First-principles data

PBEsol predicts that the Au₂ZnAt₄ (101) surface (#121) (17.1 Å thick film) has a surface formation energy of 0.09 J/m2. r2SCAN gives the MnNi₃ (0001) surface (#194) (8.1 Å thick film) a surface formation energy of 2.10 J/m2. optB88-vdW gives a neutral tin monovacancy in Rh₆SnSb (#225) (32-atom host supercell) a density of states within about 0.4 eV of the Fermi energy of 1.078 states/eV per atom. LDA predicts that a neutral interstitial oxygen atom in V₂IrC (#194) (32-atom host supercell) has a density of states within about 0.4 eV of the Fermi energy of 0.634 states/eV per atom. HSE06 predicts that the SiGe (100) surface (#58) (H-capped slab of thickness 11.1 Å) has a nucleus-to-nucleus film thickness excluding hydrogen atoms of 9.690 Å and a closest contact distance among atoms other than hydrogen of 2.338 Å. r2SCAN gives a neutral strontium monovacancy (next to 12 Al, 3 Ca and 1 Sr) in Sr₃CaAl₈ (#8) (36-atom host supercell) a mean radial displacement of the defect's first coordination shell (positive outward) of -0.050 Å and a maximum host-atom displacement of 0.226 Å. WC gives PdPtNi₂Si₄ (#6) a density of states within about 0.4 eV of the Fermi energy of 0.315 states/eV per atom. HSE06 gives a neutral zinc-on-sulfur antisite (site 4 of 4) in Mg₂Zn₃S₄Se (#44) (30-atom host supercell) a calculated widest band gap in the vicinity of the Fermi level of 1.137 eV and a calculated energy gap between occupied and unoccupied states of 0.880 eV.